formula  symmetry  system  functional  remark  result
trigonal C2Cs2Pt  P-3m1, no. 164  -  GGA-PBEsol  -  calculated band-gap energy 1.13 eV
MoSSe  -  ultrathin sheet, two layers, parallel, S over Mo  rev-vdW-DF2  doubtful  CBM depth below vacuum 3.89 eV
CdNiS2  P3m1  -  SevenNet-0 (machine-learned potential)  -  atomic volume 20.3 Å3/atom
matlockite-type BaFI  P4/nmm  -  PBE0  -  calculated band-gap energy 5.46 eV
Se2W  -  ultrathin sheet  HSE06  doubtful: the step to a band edge, which was taken from another method's bands, may not hold here  calculated direct gap E_g,dir 2.233 eV
monoclinic ordered Sn0.25Ge0.25Si0.5O2  Pm, no. 6  1 + 1 superlattice  WC  -  direction-averaged hole mass m_h (harmonic mean) 1.407 mₑ
tetragonal ordered InAs0.25P0.25Sb0.5  P-42m, no. 111  1 + 1 superlattice  PET-MAD-S 1.6 (machine-learned potential)  -  G_Hill 22.58 GPa; Hill-averaged Young's modulus 58.99 GPa
ThCr2Si2-type Co2P2Sr  -  -  MACE-MPA-0 (machine-learned potential)  -  formation enthalpy -0.86 eV/atom
WS2  -  sheet, two layers, turned 180°, S over W  HSE06@PBE  -  calculated direct gap E_g,dir 2.417 eV
trigonal FeNiSeTe  P3m1, no. 156  1 + 1 superlattice  GGA-PBE  -  atomic volume 17.5 Å3/atom
NbS2  -  ultrathin sheet, two layers, parallel, S over S  PBE+D3(BJ)  -  electron work function 6.10 eV
tetragonal ordered SnPbSeTe0.5S0.5  P4/mmm, no. 123  2 + 2 superlattice  GGA-PBE  -  atomic volume 29.7 Å3/atom